{"compound": "NbP(110) surface", "space_group": "I4_1md, no. 109", "system": "8.3 Å thin film", "method": "PET-OMAD-S+D3(BJ) (machine-learned potential)", "surface formation energy [J/m²]": 3.25}
{"compound": "lautite (CuAsS)", "space_group": "Pnma, no. 62", "system": "(001) surface, 8.1 Å thin film", "method": "PBE", "remark": "doubtful: it includes the strain energy of another functional's geometry", "surface formation energy [J/m²]": 0.90}
{"compound": "Nb2TaCN2(010) surface", "space_group": "Imm2, no. 44", "system": "4.4 Å thin film", "method": "PBEsol", "surface formation energy [J/m²]": 1.50}
{"compound": "Al2In2PAs3(010) surface", "space_group": "Cm, no. 8", "system": "6.2 Å thin film", "method": "PBEsol", "surface formation energy [J/m²]": 0.74}
{"compound": "NiCuSe2S2", "space_group": "P2/m", "system": "(110) surface, 11.6 Å film", "method": "PBEsol", "surface formation energy [J/m²]": 0.30}
{"compound": "LaNi2P2", "space_group": "I4/mmm", "system": "(100) surface, 5.9 Å film", "method": "r2SCAN+rVV10", "remark": "doubtful: it includes the strain energy of another functional's geometry", "surface formation energy [J/m²]": 1.63}
{"compound": "anti-CdI2-type Ti2O(10-10) surface", "system": "12.9 Å thin film", "method": "r²SCAN", "surface formation energy [J/m²]": 2.95}
{"compound": "chalcopyrite MgSiN2(110) surface", "space_group": "I-42d, no. 122", "system": "4.9 Å thin film", "method": "PW91", "remark": "doubtful: it includes the strain energy of another functional's geometry", "surface formation energy [J/m²]": 2.02}